First-principles data

Na$_{2}$Tl$_{10}$O$_{5}$Cl$_{2}$ in P2/m, no. 10 was studied in HSE06, where its calculated minimum direct band gap equals 1.42 eV.
Within PBE, CuGaBr$_{4}$ in I$\bar{4}$, no. 82 is found to have an E$_{form}$ of -0.68 eV/atom.